Calculated properties

| Compound | Space group | Method | Remark | Result |
|---|---|---|---|---|
| Ge2 Si1 Ti3 Zn6 | C2/m | BEEF-vdW | - | density of states within about 0.4 eV of the Fermi level 0.410 states/eV per atom; energy of mixing from TiZn2Si and TiZn2Ge in the P4/mmm structure 2.088 meV/atom |
| Ag1 In2 Zn1 Zr2 | P6̄m2 | DFT-r2SCAN | - | density of states within about 0.4 eV of the Fermi level 0.510 states/eV per atom; highest zone-centre vibration of the computed cell 213.9 cm⁻¹ |
| Zr3Pd5AuAl3 | Imm2 | HSE03 | - | density of states within about 0.4 eV of the Fermi level 0.469 states/eV per atom |
| Hf2 Ir1 Mn1 | I4/mmm | mBEEF | - | density of states within about 0.4 eV of the Fermi level 0.301 states/eV per atom |
| Gd1 In1 Pd2 | Immm | HISS | - | density of states within about 0.4 eV of the Fermi level 0.457 states/eV per atom; spin polarisation near the Fermi level 1.77 %; largest spin moment on one atom 7.128 μB |
| TaNbSe | P4/nmm | HSE06+D3(BJ) | - | density of states within about 0.4 eV of the Fermi level 0.365 states/eV per atom; highest zone-centre vibration of the computed cell 293.8 cm⁻¹; energy of mixing from Ta2Se and Nb2Se in the P4/nmm structure -45.58 meV/atom |
| As4 Au2 Ba3 Cu2 | P3̄m1 | TPSS | - | density of states within about 0.4 eV of the Fermi level 0.437 states/eV per atom |
| TaVCu6Zn4 | I4/mmm | HISS | doubtful: it relaxed to a cell whose proportions differ from the given one's by over 8% | density of states within about 0.4 eV of the Fermi level 0.314 states/eV per atom |